Simulation summary

At the optB88-vdW level, TaWS4 (tantalum tungsten sulfide) [P-6m2] (-0.5% biaxial strain in the (0001) plane) shows a density of states within about 0.2 eV of the Fermi energy of 0.399 states/eV per atom, a total energy per atom referenced to zero strain of 0.874 meV per atom and an average of the two in-plane principal stresses (tension taken as positive) of -1.421 GPa. At the DFT-LDA level, MgZnO2 (magnesium zinc oxide) [P3m1] (+3.6% uniaxial strain along [0001], other dimensions held) shows a total energy per atom referenced to zero strain of 8.428 meV per atom and a uniaxial stress (tension positive) of 6.876 GPa. According to HSE, a free-standing 2D crystal of BiSbI6 (+1% uniaxial strain along a shortest lattice vector) has an ionization energy of 6.9 eV. According to PBE+D3(BJ), a sheet of BiSbSeTe2 (remark: doubtful) has an ionization energy of 5.2 eV. At the MACE-MPA-0+D3(BJ) (machine-learned potential) level, BaSrHfTiO6 [F-43m] shows a cell volume per atom of 13 Å³/atom. At the GGA-PBE level, TiSi3C4 [P3m1] (on the lattice of HfSi3C4) shows a calculated electronic band gap of 1.1 eV. At the mBJ level, MgSe2O5 [C2/c] shows a CBM effective mass of 2.06 mₑ. At the SevenNet-l3i5 (machine-learned potential) level, CdZn2Se3 (cadmium zinc selenide) [P3m1] shows a bulk modulus B of 51 GPa. According to EAM (force field), FeCoNi2 intermetallic [F-43m] has a cell volume per atom of 11 Å³/atom. According to MACE-MPA-0 (machine-learned potential), LaGdCuO4 (lanthanum gadolinium copper oxide) [Cmcm] has a formation energy of -2.8 eV/atom. According to HSE06@PBE, a free-standing 2D crystal of BiSbTe3 (+1.5% biaxial strain in its plane) has a conduction band minimum below the vacuum level of 4.3 eV. At the GGA-PBE level, Sn3GeSi2N8 [Pm] (+2% biaxial strain in the (100) plane) shows a cell volume per atom of 14 Å³/atom. At the HSE06@PBE level, tetragonal KSbF6 [P42/mcm] (at 10 GPa) shows a calculated electronic band gap of 7.8 eV. According to GGA-PBE, LuScO3 (lutetium scandium oxide) [P2/m] has a cell volume per atom of 12 Å³/atom. At the GGA-PBE level, ZnMn2Te4 [Fd-3m] shows a length of lattice vector a of 11.49 Å, a crystal density of 6.002 g/cm^3, a mean nearest-neighbor separation of 2.697 Å, a minimum distance from Mn to its nearest neighbors of 2.774 Å and a distance from Mn to its farthest first-shell neighbor of 2.774 Å. In the lab, it shows a = 11 Å (spinel, sample contains ZnTe and unknown impurity, X-ray diffraction). According to GGA-PBEsol, AlIn2GaO6 (aluminum indium gallium oxide) [R3] has a length of lattice vector a of 5.209 Å, a lattice constant c of 13.59 Å, a crystal density of 6.588 g/cm^3 and a mean nearest-neighbor separation of 1.958 Å. According to optB86b-vdW, SnZnS2 (tin zinc sulfide) [R3m] has a cell volume per atom of 25 Å³/atom. At the EAM (force field) level, TiTaW intermetallic [Imma] shows a bulk modulus B of 185 GPa. At the GW (G0W0@LDA) level, Mg2SSe [P-4m2] (+1% biaxial strain in the (001) plane) shows a calculated electronic band gap of 4.1 eV. At the GGA-PBE level, ZrGa2-type TiAl2 (-1.2% biaxial strain in the (001) plane) shows a calculated electronic band gap of 0.0 eV. According to GGA-PBE, LaBiAl2O6 (lanthanum bismuth aluminum oxide) [Imm2] (remark: doubtful: it includes the strain energy of another functional's geometry) has a formation energy of -2.7 eV/atom. According to r²SCAN, Sn2SSe [P4/mmm] (on the lattice of Pb2SSe) has a mean nearest-neighbor separation of 3.039 Å and a ⟨dNN⟩ (Sn site, 6-fold coordination) of 3.040 Å. According to GGA-PBE, a free-standing 2D crystal of HfPtSSe3 (remark: doubtful) has an ionization energy of 5.4 eV. At the r²SCAN level, In6S7 [P21/m] shows a formation energy of -0.7 eV/atom.